{"formula": "alpha-Sn", "sg": "Fd-3m", "case": "substitutional phosphorus dopant, 1 of 32 replaced", "xc": "DFT (r2SCAN)", "cell length a [angstrom]": 6.546, "⟨d_NN⟩ (dopant site, 4-fold coordination) [angstrom]": 2.673, "relative change in volume per atom [%]": -0.999}
{"formula": "TaWCN", "sg": "Pmm2", "case": "oxygen at the nitrogen position, ε_biaxial = -2%, strain plane (001) in the ordered-cell basis, O doping level 25%", "xc": "DFT-PBEsol", "cell length a [angstrom]": 2.791, "b lattice parameter [angstrom]": 2.862, "c-axis lattice parameter [angstrom]": 5.111, "⟨d_NN⟩ (dopant site, 6-fold coordination) [angstrom]": 2.202, "relative change in volume per atom [%]": 0.088}
{"formula": "SiGe", "sg": "I-4m2", "xc": "DFT (r2SCAN)", "cell length a [angstrom]": 3.922, "c-axis lattice parameter [angstrom]": 16.65}
{"formula": "ferroelectric LiNbO3", "sg": "R3c", "case": "molybdenum at the niobium position, 1 of 8 replaced", "xc": "DFT-PBEsol", "cell length a [angstrom]": 5.129, "c-axis lattice parameter [angstrom]": 13.78, "⟨d_NN⟩ (dopant site, 6-fold coordination) [angstrom]": 1.955, "relative change in volume per atom [%]": -0.425}